Computed values

K6MgCl8 (Fm-3m) was studied in r2SCAN, harmonic, where its minimum optical phonon frequency at q = 0 (r2SCAN, imaginary given as negative) equals 60 cm-1, its highest Γ-point phonon frequency without LO-TO splitting (r2SCAN) equals 242 cm-1, its r2SCAN minimum phonon frequency ω_min over cell-doubling modes (< 0 if imaginary) equals 37 cm-1, its largest-magnitude imaginary frequency in the r2SCAN phonon spectrum (shown as negative, 0 if none) equals 0 cm-1, its maximum phonon energy ħω_max (r²SCAN) equals 273 cm-1 and its ⟨ω_ph⟩ (r2SCAN) equals 133 cm-1.

Within r²SCAN, Co10RuB3 (No. 225) is found to have a density ρ of 8.62 g/cm^3, an energy relative to competing phases of 86 meV per atom, a cohesive energy of the solid of 5.20 eV per atom and a Fermi-level density of states of 0.71 per eV per atom.

Within r²SCAN, Pd2B (Pnnm) is found to have a G of 49 GPa and a tensile modulus of 136 GPa.

Within r²SCAN, Ca3AlN3 (No. 14) is found to have a density ρ of 3.09 g/cm^3, an energy relative to competing phases of -8 meV per atom and a cohesive energy of the solid of 4.67 eV per atom. Experimentally, it has a density of 2.993 g/cm³ (monoclinic, single crystal, calculated from X-ray cell).